First-principles data

[PBE] Ag2 Au1 Ir1 (space group Pmm2, no. 25) (remark: doubtful): mean Fermi velocity = 4.047 10⁵ m/s
[rev-vdW-DF2] 1T-platinum ditelluride (remark: doubtful): mean Fermi velocity = 5.221 10⁵ m/s
[r2SCAN+D3(BJ)] copper(II) chloride (space group P4/mmm, no. 123): mean Fermi velocity = 4.786 10⁵ m/s
[PBE] Mo2 Ti1 (space group P-3m1, no. 164) (remark: doubtful): mean Fermi velocity = 3.745 10⁵ m/s
[r²SCAN] rock-salt cadmium telluride, ε_biax = +1% in the (001) plane: mean Fermi velocity = 4.479 10⁵ m/s, energy relative to the unstrained cell = 1.713 meV/atom, mean in-plane stress, positive in tension = 0.968 GPa
[PBE] Ag1 Ga1 In1 Pt1 (space group F-43m, no. 216): mean Fermi velocity = 8.852 10⁵ m/s
[PBEsol+D3(BJ)] LiGa3 (space group Pm-3m) (remark: doubtful): mean Fermi velocity = 13.23 10⁵ m/s
[PBEsol] Co1 Ni1 Pt1 W1 (space group Pmmm, no. 47) (remark: doubtful): mean Fermi velocity = 2.207 10⁵ m/s
[r²SCAN] Mo2 Pt1 Rh1 (space group Pmm2, no. 25), ε_biax = +1.6% in the (100) plane (remark: doubtful): mean Fermi velocity = 4.233 10⁵ m/s
[PBEsol+D4] Au1 Te2 Tl1 (space group I-4m2, no. 119), ε_biax = -2.25% in the (001) plane: mean Fermi velocity = 6.878 10⁵ m/s, energy relative to the unstrained cell = 4.023 meV/atom, mean in-plane stress, positive in tension = -0.861 GPa
[LDA] Al1 Co2 Ir1 (space group Immm, no. 71), -1.5% uniaxial deformation along [100]: mean Fermi velocity = 2.185 10⁵ m/s, spin polarisation near the Fermi level = -46.10 %, largest spin moment on one atom = 1.399 μB
[r²SCAN] Si2 Ta1 Zr1 (space group R-3m, no. 166), ε_biax = +1% in the (0001) plane (remark: doubtful): mean Fermi velocity = 5.229 10⁵ m/s
[PBEsol] Ga1 Hg1 Te2 (space group R-3m, no. 166), in the InGaTe2 lattice: mean Fermi velocity = 9.994 10⁵ m/s, Drude plasma energy (mean over directions) = 5.309 eV, Drude plasma energy (in the basal plane) = 5.354 eV, Drude plasma energy (along c) = 5.219 eV, resistivity times mean free path, ρλ (mean over directions) = 20.39 10⁻¹⁶ Ω m², resistivity times mean free path, ρλ (in the basal plane) = 19.90 10⁻¹⁶ Ω m²
[r²SCAN] Co2PBr (space group P-6m2): mean Fermi velocity = 2.143 10⁵ m/s
[PBEsol] Fe2CoPd (space group P4/mmm): mean Fermi velocity = 3.605 10⁵ m/s, largest spin moment on one atom = 2.711 μB
[AM05+SOC] hcp Ir (space group P63/mmc) (remark: doubtful): mean Fermi velocity = 4.842 10⁵ m/s
[PBEsol] B2 YZn (space group Pm-3m, no. 221): mean Fermi velocity = 2.911 10⁵ m/s
[WC] Hg1 Sn1 Zn2 (space group F-43m, no. 216), 3 GPa: mean Fermi velocity = 11.66 10⁵ m/s
[r²SCAN] Eu1 S1 Se1 Tl1 (space group R3m, no. 160), in the YbTlSSe lattice: mean Fermi velocity = 2.014 10⁵ m/s, largest spin moment on one atom = 6.206 μB
[PBE+D3(BJ)] Au1 Bi1 O2 (space group P4mm, no. 99): mean Fermi velocity = 2.277 10⁵ m/s
[PBE] N2 Ta1 V1 (space group P4/mmm, no. 123), in the TaNbN2 lattice: mean Fermi velocity = 4.291 10⁵ m/s
[PBE+SOC] Si2 Sn1 Sr1 (space group P4/mmm, no. 123), 0.5 GPa (remark: doubtful): mean Fermi velocity = 6.045 10⁵ m/s
[PBE] Be3 Ga1 (space group P-6m2, no. 187) (remark: doubtful): mean Fermi velocity = 11.70 10⁵ m/s
[rev-vdW-DF2] B1 Ga1 N1 Sb1 (space group Pmm2, no. 25) (remark: doubtful): mean Fermi velocity = 7.691 10⁵ m/s
[TPSS] Ag1 Pt1 (space group Pm-3m, no. 221): mean Fermi velocity = 3.669 10⁵ m/s, energy relative to the P63/mmc structure = 217.4 meV/atom
[PBEsol] Al1 K1 Te2 (space group P3m1, no. 156), in the AgAlTe2 lattice: mean Fermi velocity = 1.939 10⁵ m/s
[PBE] Bi2 Tl1 (space group P6/mmm, no. 191) (remark: doubtful): mean Fermi velocity = 10.08 10⁵ m/s
[PBEsol] B2 CoAl (space group Pm-3m), at 2.5 GPa (remark: doubtful): mean Fermi velocity = 2.970 10⁵ m/s
[LDA] Au (space group Im-3m): mean Fermi velocity = 14.58 10⁵ m/s, elastic constant C11 = 195.2 GPa, elastic constant C12 = 201.3 GPa, elastic constant C44 = 99.04 GPa
[PBE] Ag1 Au1 Cu1 Sn1 (space group F-43m, no. 216): mean Fermi velocity = 10.53 10⁵ m/s
[PBE] Cu2 Ni1 Pt1 (space group R-3m, no. 166): mean Fermi velocity = 4.239 10⁵ m/s
[PBE] B2 CoFe (space group Pm-3m) (remark: doubtful): mean Fermi velocity = 3.431 10⁵ m/s